Crystal; Case; Theory; Remark; Result
extra germanium atom in an interstitial position near the boundary between HfO₂/SiO₂ and the (001) face of Si₀.₇₅Ge₀.₂₅ strained to match silicon; 7.0 Å into the Si0.75Ge0.25 from interface 4, the lower (001) face of Si0.75Ge0.25 against SiO2, bonded to 2 Ge + 4 Si at charge +2, bonded to 3 Si at charge -2; TASK; "one site in one model; a metastable level in HSE06; the same calculation in HSE06 missed its lab check"; energy of the +2/+1 transition level relative to the valence-band edge of Si₀.₇₅Ge₀.₂₅ 0.38 eV
SiO₂ on Si₀.₇₅Ge₀.₂₅(001) pseudomorphic to Si; Si dangling bond (backed by two Si and one Ge, a model of the Pb1 centre) with added O near the interface, z = 1.0 Å into Si₀.₇₅Ge₀.₂₅, with z = 0 at interface 1; DFT-r2SCAN; "one site in one model; a lower structure may be missing; the passivant also bonds to other atoms; its rebonding leaves an atom further out short of a bond; its depth differs with its charge; the same calculation in HSE06 missed its lab check"; energy of the 0/-1 transition level relative to the valence-band edge of Si₀.₇₅Ge₀.₂₅ 0.45 eV
interstitial H near the interface of pseudomorphic Si on Si0.75Ge0.25(001); Si₀.₇₅Ge₀.₂₅, 2.7 Å from interface 1, bonding to Si: 2 at charge +1, 1 at charge -1; DFT-r2SCAN; "one site in one model; a metastable level in HSE06; the same calculation in HSE06 missed its lab check"; "energy of the +1/0 transition level relative to the valence-band edge of Si₀.₇₅Ge₀.₂₅ 0.43 eV; energy of the 0/-1 transition level relative to the valence-band edge of Si₀.₇₅Ge₀.₂₅ 0.31 eV"